{"formula": "(100) Rb₂RuCl₄Br₂ surface", "sg": "I4/mmm", "case": "t_film = 10.7 Å", "xc": "HSE", "ionization potential [eV]": 7.07}